First-principles data

- gaseous RuF(CO)3, name: tricarbonylfluororuthenium: binary-encounter-Bethe (BEB) theory on Hartree-Fock orbitals with an ωB97M-V threshold (remark: not checked against measurements; Hartree-Fock's electronic state may differ from DFT's) total electron-impact ionization cross section Q$_{ion}$(10 eV) 0.0397 Å², total electron-impact ionization cross section Q$_{ion}$(12 eV) 0.232 Å², total electron-impact ionization cross section Q$_{ion}$(15 eV) 0.951 Å², total electron-impact ionization cross section Q$_{ion}$(20 eV) 2.74 Å², total electron-impact ionization cross section Q$_{ion}$(30 eV) 6.80 Å², total electron-impact ionization cross section Q$_{ion}$(50 eV) 10.9 Å²
- gaseous HfCl3(OPh), name: trichloro(phenoxo)hafnium: binary-encounter-Bethe (BEB) theory on Hartree-Fock orbitals with an ωB97M-V threshold (remark: not checked against measurements; Hartree-Fock's electronic state may differ from DFT's) total electron-impact ionization cross section Q$_{ion}$(10 eV) 0.247 Å², total electron-impact ionization cross section Q$_{ion}$(12 eV) 0.918 Å², total electron-impact ionization cross section Q$_{ion}$(15 eV) 2.98 Å², total electron-impact ionization cross section Q$_{ion}$(20 eV) 8.54 Å², total electron-impact ionization cross section Q$_{ion}$(30 eV) 16.6 Å², total electron-impact ionization cross section Q$_{ion}$(50 eV) 23.5 Å²